First-principles data

| Crystal | Symmetry | Method | Scandium 3d density of states at the Fermi energy per eV per scandium atom | Tantalum 5d density of states at the Fermi energy per eV per tantalum atom | Rhodium 4d density of states at the Fermi energy per eV per rhodium atom | Boron 2p density of states at the Fermi energy per eV per boron atom |
|---|---|---|---|---|---|---|
| Sc2TaRh5B2 | P4/mbm | r2SCAN | 0.24 | 0.30 | 0.32 | 0.15 |